formula & system & method & remark & result \\
\hline
InGaZnO$_4$ in the amorphous phase & O atom (of a hydroxyl; neighbours Ga at 1.90 Å (which has 4 O), In at 2.25 Å (6 O); H at 0.988 Å; 0.99 Å from the defect) at interstitial H (charge -1; as a hydroxyl; nearest metals Ga at 2.4 Å, In at 2.6 Å, Ga at 2.7 Å, Zn at 2.8 Å and In at 3.3 Å) & HSE06 on r²SCAN geometries & such values missed their lab check; a learned potential made the glass; it may ionize in a larger cell; metals trap two of the electrons, and in HSE06 such forms are almost never as stable as charge +1 & oxygen-17 quadrupolar coupling C_Q 6.53 MHz; quadrupolar asymmetry 0.72 \\
amorphous In-Ga-Zn oxide (In:Ga:Zn = 1:1:2) & O atom (bonded to 1 In and 3 Zn; 2.58 Å from the defect) at an O vacancy holding two H (charge 0; as two H on metals; the missing O was bonded to 2 In and 2 Zn; nearest metals Zn at 2.1 Å, Zn at 2.2 Å, In at 2.2 Å, In at 2.5 Å and Zn at 3.5 Å) & LAK on r²SCAN geometries & such values missed their lab check; a learned potential made the glass & oxygen-17 quadrupolar coupling C_Q 0.77 MHz \\
amorphous Ga2O3 & O atom (bonded to 4 Ga; 3.86 Å from the defect) at interstitial H (charge +1; as a hydroxyl; nearest metals Ga at 2.3 Å, Ga at 2.6 Å, Ga at 2.7 Å, Ga at 2.8 Å and Ga at 2.9 Å) & LAK on r²SCAN geometries & such values missed their lab check; a learned potential made the glass; includes a lasting rearrangement of the glass & oxygen-17 quadrupolar coupling C_Q 2.75 MHz \\
amorphous oxide with a metal composition of In:Ga:Zn = 3:2:1 & O atom (bonded to 3 In; to 4 In without the defect; 2.37 Å from the defect) at an O vacancy holding one H (charge +1; as H on metal; the missing O was bonded to 2 In and 1 Zn; nearest metals In at 1.9 Å, Zn at 2.3 Å, In at 2.6 Å, Ga at 2.9 Å and Ga at 3.3 Å) & HSE06 on r²SCAN geometries & such values missed their lab check; a learned potential made the glass; includes a lasting rearrangement of the glass & oxygen-17 quadrupolar coupling C_Q 4.68 MHz \\
amorphous In-Ga-Zn oxide (In:Ga:Zn = 4:1:1) & O atom (bonded to 1 In, 1 Ga and 2 Zn; 2.50 Å from the defect) at interstitial H (charge +1; as a hydroxyl; nearest metals Ga at 2.5 Å, In at 2.5 Å, In at 2.5 Å, Zn at 2.7 Å and In at 3.3 Å) & HSE06 on r²SCAN geometries & such values missed their lab check; a learned potential made the glass; the sign means little, as η is near 1 & oxygen-17 quadrupolar coupling C_Q 3.19 MHz \\
amorphous oxide with a metal composition of In:Ga:Zn = 1:1:4 & O atom (bonded to 3 In and 1 Zn; 3.75 Å from the defect) at interstitial H (charge -1; as a hydroxyl; nearest metals Ga at 2.5 Å, In at 2.5 Å, In at 2.6 Å, In at 2.7 Å and Zn at 2.8 Å) & r2SCAN & such values missed their lab check; a learned potential made the glass; it may ionize in a larger cell; metals trap two of the electrons, and in HSE06 such forms are almost never as stable as charge +1; includes a lasting rearrangement of the glass & oxygen-17 quadrupolar coupling C_Q -2.00 MHz; quadrupolar asymmetry 0.74 \\
In$_2$O$_3$ in the amorphous phase & O atom (bonded to 4 In; 3.01 Å from the defect) at interstitial H (charge -1; as a hydroxyl; nearest metals In at 2.9 Å, In at 2.9 Å, In at 2.9 Å, In at 3.0 Å and In at 3.0 Å) & HSE06 on r²SCAN geometries & such values missed their lab check; a learned potential made the glass; it may ionize in a larger cell; metals trap two of the electrons, and in HSE06 such forms are almost never as stable as charge +1; includes a lasting rearrangement of the glass & oxygen-17 quadrupolar coupling C_Q 3.03 MHz \\
amorphous oxide with a metal composition of In:Ga:Zn = 2:2:1 & O atom (bonded to 2 In, 1 Ga and 1 Zn; 3.43 Å from the defect) at interstitial H (charge +1; as a hydroxyl; nearest metals Zn at 2.4 Å, In at 2.6 Å, In at 2.7 Å, Zn at 2.8 Å and Ga at 2.9 Å) & r2SCAN & such values missed their lab check; a learned potential made the glass & oxygen-17 quadrupolar coupling C_Q -3.35 MHz; quadrupolar asymmetry 0.59 \\
amorphous oxide with a metal composition of In:Ga:Zn = 2:1:1 & O atom (bonded to 1 In and 2 Ga; 3.42 Å from the defect) at interstitial H (charge -1; as H on metal; nearest metals Zn at 1.6 Å, Zn at 1.7 Å, In at 2.6 Å, Ga at 2.9 Å and Zn at 3.2 Å) & HSE06 on r²SCAN geometries & such values missed their lab check; a learned potential made the glass; usually not the lowest form at this charge; includes a lasting rearrangement of the glass & oxygen-17 quadrupolar coupling C_Q 5.19 MHz \\
amorphous oxide with a metal composition of In:Ga:Zn = 1:3:6 & O atom (of a hydroxyl; neighbours Ga at 1.97 Å (which has 4 O), Zn at 2.09 Å (4 O), In at 2.52 Å (4 O); H at 0.999 Å; 1.0 Å from the defect) at interstitial H (charge -1; as a hydroxyl; nearest metals Ga at 2.4 Å, Zn at 2.6 Å, In at 2.7 Å, In at 2.7 Å and Zn at 3.0 Å) & HSE06 on r²SCAN geometries & such values missed their lab check; a learned potential made the glass; metals trap two of the electrons, and in HSE06 such forms are almost never as stable as charge +1; the sign means little, as η is near 1 & oxygen-17 quadrupolar coupling C_Q 4.39 MHz; quadrupolar asymmetry 0.92 \\
amorphous oxide with a metal composition of In:Ga:Zn = 10:1:1 & O atom (bonded to 3 In at 2.10 to 2.15 Å) (the higher in coupling of 2 such), melt-quench model no. 2, without defects & r2SCAN & such values missed their lab check; a learned potential made the glass & oxygen-17 quadrupolar coupling C_Q 4.91 MHz; quadrupolar asymmetry 0.73 \\